Calculated properties

## 3C-silicon carbide (F-43m, #216), Mn substitutional on C, q = +1, spin moment 2 μB, Mn relaxed off-site into an interstitial-vacancy-like configuration, defect density 1e20 cm⁻³, without phonon-carrier scattering
PBEsol (partly with r2SCAN force constants) + T-matrix and Boltzmann transport results
remark: the same calculation in r2SCAN missed its lab check on dopants that give free carriers; the defect's scattering is probably a little low; leaves out scattering by the defect's spin or reorientation; may not be converged in the phonon mesh; from a small supercell, whose images affect the defect strongly
reduction in lattice thermal conductivity at room temperature: 66 %
increase in thermal resistivity at room temperature: 4.0 m K/kW

## sapphire (aluminium oxide), H_O center, defect charge -1, off-center H resembling an interstitial next to a vacancy, scattering by free carriers excluded, 1e20 defects per cm³, mean over crystal directions
r2SCAN + T-matrix and Boltzmann transport results
remark: this method missed its lab check on dopants that give free carriers; the defect's scattering is probably a little low
reduction in lattice thermal conductivity at room temperature: 24 %
increase in thermal resistivity at room temperature: 8.1 m K/kW

## cubic diamond (carbon), Na_C center, defect charge +1, spin moment 2 μB, concentration 1·10²⁰ cm⁻³, neglecting scattering by free electrons and holes
r2SCAN + T-matrix and Boltzmann transport results
remark: this method missed its lab check on dopants that give free carriers; leaves out scattering by the defect's spin or reorientation; rough, as its spin state depends on the k-points
reduction in lattice thermal conductivity at room temperature: 76 %
increase in thermal resistivity at room temperature: 1.4 m K/kW

## indium(III) phosphide (InP), Sb_In center, neutral, defect concentration 1 × 10²⁰ cm⁻³
HSE06 (partly with r2SCAN force constants) + T-matrix and Boltzmann transport results
remark: the same calculation in r2SCAN missed its lab check; from a small supercell, whose images affect the defect strongly; the force constants are rough
reduction in lattice thermal conductivity at room temperature: 74 %
increase in thermal resistivity at room temperature: 41 m K/kW

## gallium(III) arsenide (GaAs), Te_As center, net charge +1 per defect, number density 1 x 10^20/cm^3, scattering by free charge carriers excluded
HSE06 (partly with r2SCAN force constants) + T-matrix and Boltzmann transport results
remark: the same calculation in r2SCAN missed its lab check on dopants that give free carriers; the defect's scattering is probably a little low
reduction in lattice thermal conductivity at room temperature: 25 %
increase in thermal resistivity at room temperature: 7.4 m K/kW

## magnesia (MgO), H_O center, net charge +1 per defect, number density 1 x 10^20/cm^3, scattering by free charge carriers excluded
r2SCAN + T-matrix and Boltzmann transport results
remark: this method missed its lab check on dopants that give free carriers; the defect's scattering is probably a little low
reduction in lattice thermal conductivity at room temperature: 9.7 %
increase in thermal resistivity at room temperature: 2.0 m K/kW